Formula, Symmetry, Case, Method, Remark, Calculated bandgap energy [eV]
(110)-oriented ScCoCuIn surface, F-43m, slab thickness = 6.6 Å, DFT-HSE06, -, 0.00
W2Se3Te, Pm, "sheet, 1 layer", rev-vdW-DF2, doubtful: the gap is so narrow that the bands may be crossed or inverted, 0.03
Mg2ZnCdS4, Cm, -, DD-r²SCANH, -, 4.10
(10-10)-oriented ThNiAl surface, P-62m, slab thickness = 18.0 Å, rVV10, -, 0.00